Computed values

r2SCAN ΔSCF on r2SCAN+rVV10 geometries run on clean (001) face of HfO₂ in the monoclinic phase, surface Hf atom (bonded to 4 O, and to 2 C of the adsorbate; 0.8 Å below the adsorbate-free surface's top heavy atom) beside intact adsorbed RuCp2, adsorbed at an areal density of 0.95/nm² (remark: its lab check passed, but had no case like this; the surface is metastable, as it has a lower form; a bond of the surface opens; less sure, as electrons probably drifted into a level that the hole pulls down; less sure for a transition metal in a compound) finished: core-level Hf 4f7/2 binding-energy shift (relative to the substrate's own line) = 0.08 eV, final-state (screening) part of the Hf 4f7/2 shift (relative to the substrate's own line) = -0.05 eV